The (10-14) surface of CdZnSeS in R3m (ending in Cd over S, from the bulk band edges) was studied in HSE06, where its ionization potential equals 5.23 eV.
Interstitial H in LaRhO3 in Pnma was studied in r²SCAN with HSE06 band edges, where its unpaired electrons (charge +1) equals 0.00, its unpaired electrons (charge 0) equals 1 and its unpaired electrons (charge -1) equals 0.00.
Sn on Zn's site next to Sn on Zn's site in wurtzite ZnO in P63mc was studied in HSE06 (remark: shallow levels aren't counted), where its lowest stable charge equals 2 e.
The point defect Si_B in c-boron nitride was studied in HSE06, where its net spin moment (charge +1) equals 0 μB and its net spin moment (charge -1) equals 0 μB.
Within r²SCAN+rVV10 with HSE06 band edges, N on S's site in TlNdS2 in R-3m (in the growth that favours it most) is found to have a formation energy with Fermi level in mid gap of 1.87 eV.
A disordered solid solution of Ba0.9Sr0.1MoO4 in I41/a was studied in r2SCAN, where its mixing energy equals 2.2 meV/atom, its interaction parameter equals 0.144 eV per shared site, its density equals 4.89 g/cm³ and its volume above Vegard's law equals 0.0 %.
Within r2SCAN, a (111)-oriented Mn4Al13Si4 surface in F-43m (outermost layer Al, subsurface 3 Si) is found to have a work function of 4.16 eV.
The point defect V_Bi in Sr2Bi2O7 in Imma (site 4d at 0.25 0.25 0.75) was studied in r²SCAN with HSE06 band edges (remark: further charges may be stable), where its transition level above valence band (+3/+2) equals 1.49 eV and its transition level below conduction band (+3/+2) equals 0.18 eV.
Within r2SCAN, a (21-30)-oriented 2H delafossite silver aluminate surface (outermost layer AgO2, subsurface 2 Al, from the bulk band edges) is found to have an ionization potential of 5.38 eV.
Within HSE06, a (110)-oriented Ba2SrTi3O9 surface in Cmm2 (outermost layer half a plane of SrO, subsurface TiO2, from the bulk band edges) is found to have an ionization potential of 6.27 eV.
Within r²SCAN with HSE06 band edges, the point defect V_O in ordered Hf0.75Zr0.25O2 in I-42m (site 8i at 0.25 0.25 0.35) (remark: further charges may be stable) is found to have a zero phonon line (hole capture at charge 0) of 4.50 eV, a relaxation energy (hole capture at charge 0) of 1.21 eV, a mean phonon energy (hole capture at charge 0) of 46 meV, a lower bound on the Huang Rhys factor (hole capture at charge 0) of 26.5, a classical barrier to nonradiative capture (hole capture at charge 0) of 2.23 eV and an emission peak if radiative (hole capture at charge 0) of 3.29 eV.
Within r²SCAN with HSE06 band edges, the point defect H_i in La3Cu3Sb4 in I-43d (in the growth that favours it most) is found to have a formation energy with Fermi level at valence band top (charge +1) of 1.00 eV, a formation energy with Fermi level at valence band top (charge 0) of 1.53 eV and a formation energy with Fermi level at valence band top (charge -1) of 2.32 eV.
Within HSE06, a (110)-oriented ABW-type LiZnPO4·H2O surface (outermost layer H, subsurface O, half a plane of Li2H4, O, O, H and ZnPO2, from the bulk band edges) is found to have an electron affinity of 1.74 eV.
Within r²SCAN+rVV10 with HSE06 band edges, the point defect N_Se in ordered MgTe0.25Se0.75 in R3m (site 3a at 0 0 0.06) is found to have a unpaired electrons (charge 0) of 1 and a unpaired electrons (charge -1) of 0.00.
Within HSE06, a (110)-oriented ordered Ba1.5Ca0.5Si surface in Ibam (outermost layer half a plane of Ba, subsurface Ba, from the bulk band edges) is found to have an electron affinity of 1.70 eV.
The point defect N_O in tri-α-PbO2-type zinc tantalate (site 8d at 0.24 0.21 0.07) was studied in r²SCAN with HSE06 band edges, where its emission width at 300 K (electron capture at charge 0) equals 0.73 eV.